Calculated properties

With r2SCAN+rVV10, we obtain for a surface Si atom (bonded to 4 Ti and Si, and to Ti of the adsorbate; level with the adsorbate-free surface's top heavy atom; one of 2 alike) beside intact adsorbed Ti(OiPr)4 on bare C54-TiSi2(001) (coverage 0.64 per nm²) (remark: the thin slab distorts; the surface is metastable, as it has a lower form) a length of the shortest silicon–titanium bond of 2.53 Å, a d_max(Si–Ti) of 2.79 Å, a Si-Si bond distance of 2.53 Å and a Si–Ti bond length to the adsorbate of 2.67 Å.